Simulation summary

compound; system; theory; remark; initial-state O 1s binding-energy shift (relative to its element's mean in the defect-free film) [eV]; initial-state O 1s binding-energy shift (relative to the same atom without the defect) [eV]
amorphous oxide of Ga and Zn in the atomic ratio 1:5; "O atom (bonded to 1 Ga and 2 Zn; 2.69 Å from the defect) at an O vacancy (charge +2; the missing O was bonded to 2 Ga and 1 Zn; nearest metals Ga at 1.9 Å, Zn at 2.2 Å, Zn at 3.3 Å, Zn at 3.5 Å and Zn at 3.5 Å)"; DFT (r2SCAN); "not checked against measurements; a learned potential made the glass; includes a lasting rearrangement of the glass; without the cell's charged background, about 0.2 eV higher per unit of positive charge; with the core hole its sign may differ"; -0.12; 0.51
amorphous In-Ga oxide (In:Ga = 2:1); "O atom (bonded to 3 In; 3.11 Å from the defect) at an O vacancy holding one H (charge +1; as H on metal; the missing O was bonded to 2 In and 1 Ga; nearest metals Ga at 1.9 Å, In at 2.1 Å, In at 2.2 Å, In at 3.4 Å and In at 3.6 Å)"; DFT (r2SCAN); "not checked against measurements; a learned potential made the glass; without the cell's charged background, about 0.2 eV higher per unit of positive charge; with the core hole its sign may differ"; -0.19; 0.21
amorphous In-Ga-Zn oxide (In:Ga:Zn = 1:3:6); "O atom (bonded to 1 In and 3 Zn; 2.70 Å from the defect) at an O vacancy holding one H (charge -1; as H on metal; the missing O was bonded to 3 In and 1 Zn; nearest metals In at 2.1 Å, Zn at 2.3 Å, In at 2.4 Å, In at 2.4 Å and In at 3.1 Å)"; DFT (r2SCAN); "not checked against measurements; a learned potential made the glass; it may ionize in a larger cell; metals trap two of the electrons, and in HSE06 such forms are almost never as stable as charge +1; without the cell's charged background, about 0.2 eV higher per unit of positive charge; with the core hole its sign may differ"; 0.21; -0.07
amorphous InGaZnO4; "O atom (bonded to 2 In and 2 Ga; 2.80 Å from the defect) at an O vacancy with one H 4.1 Å away (charge -1; as H on metal; the missing O was bonded to 2 Ga and 1 Zn; the metals nearest to the vacant site are In at 2.0 Å, In at 2.1 Å, In at 2.4 Å, Ga at 2.8 Å and Ga at 3.5 Å)"; DFT (r2SCAN); "not checked against measurements; a learned potential made the glass; it may ionize in a larger cell; metals trap two of the electrons, and in HSE06 such forms are almost never as stable as charge +1; without the cell's charged background, about 0.2 eV higher per unit of positive charge; with the core hole its sign may differ"; 0.41; 0.18
a-InGaZnO (In:Ga:Zn = 1:1:4); "O atom (bonded to 3 In and 1 Zn; 3.16 Å from the defect) at an O vacancy with one H 4.2 Å away (charge -1; as H on metal; the missing O was bonded to 4 Zn; the metals nearest to the vacant site are Zn at 1.5 Å, Zn at 1.7 Å, In at 2.1 Å, Zn at 2.7 Å and Zn at 3.3 Å)"; DFT (r2SCAN); "not checked against measurements; a learned potential made the glass; it may ionize in a larger cell; metals trap two of the electrons, and in HSE06 such forms are almost never as stable as charge +1; without the cell's charged background, about 0.2 eV higher per unit of positive charge; with the core hole its sign may differ"; -0.37; -0.43
a-InGaZnO (In:Ga:Zn = 5:1:6); "O atom (bonded to 2 In and 2 Zn; 3.29 Å from the defect) at an O vacancy with one H 3.3 Å away (charge -1; as H on metal; the missing O was bonded to 2 In and 2 Zn; the metals nearest to the vacant site are In at 1.6 Å, Zn at 1.8 Å, Zn at 2.0 Å, Zn at 2.3 Å and Zn at 3.6 Å)"; DFT (r2SCAN); "not checked against measurements; a learned potential made the glass; it may ionize in a larger cell; metals trap two of the electrons, and in HSE06 such forms are almost never as stable as charge +1; without the cell's charged background, about 0.2 eV higher per unit of positive charge; with the core hole its sign may differ"; -0.31; 0.05
a-InGaZnO (In:Ga:Zn = 3:1:1); "O atom (bonded to 3 In and 1 Zn; 3.33 Å from the defect) at interstitial H (charge -1; as H on metal; nearest metals Zn at 1.6 Å, In at 1.9 Å, In at 3.0 Å, In at 3.4 Å and In at 3.5 Å)"; DFT (r2SCAN); "not checked against measurements; a learned potential made the glass; usually not the lowest form at this charge; without the cell's charged background, about 0.2 eV higher per unit of positive charge; with the core hole its sign may differ"; 0.04; 0.17
amorphous Ga-Zn oxide (Ga:Zn = 1:2); "O atom (bonded to 1 Ga and 2 Zn; 3.74 Å from the defect) at an O vacancy (charge +2; the missing O was bonded to 1 Ga and 3 Zn; nearest metals Zn at 2.3 Å, Zn at 2.4 Å, Zn at 2.7 Å, Ga at 3.0 Å and Ga at 3.5 Å)"; DFT (r2SCAN); "not checked against measurements; a learned potential made the glass; without the cell's charged background, about 0.2 eV higher per unit of positive charge; with the core hole its sign may differ"; 0.20; 0.11